Formula; System; Method; La-H distance (center to ligand) [Å]; Shortest La-N distance (center to ligand) [Å]; Longest La-N distance (center to ligand) [Å]; Smallest H-La-N angle [degrees]; Largest H-La-N angle [degrees]; N-La-N angle [degrees]
gaseous LaH(NEtMe)2⁺; doublet, cation of: bis(ethylmethylamido)hydridolanthanum; ωB97X-D3(BJ); 2.101; 2.195; 2.547; 85; 114; 92